## SiMeCl3 adsorbed on bare Ge(100), with buckled dimers (p(2×2)), coverage 0.78 per nm², intact
r2SCAN+rVV10 results
remark: at best metastable, as a reacted form is lower in r2SCAN+rVV10
shortest adsorbate-surface Cl(ads)···Ge(surf) contact (non-bonded): 3.11 Å
maximum change in Si–Cl bond length upon adsorption: 0.022 Å
maximum change in Si–C bond length upon adsorption: -0.005 Å
maximum change in C–H bond length upon adsorption: 0.001 Å